Simulation summary

| compound | theory | remark | Hf-H bond length within the adsorbate [Å] | C-H bond length within the adsorbate [Å] | Hf-N bond length within the adsorbate [Å] |
|---|---|---|---|---|---|
| Hf(MeCp)2N adsorbed on Hf/N-terminated HfN(100) | rev-vdW-DF2 | an adsorbate's ring lies on the surface, and has nearly left its metal | 2.09 | 1.17 | 1.90 |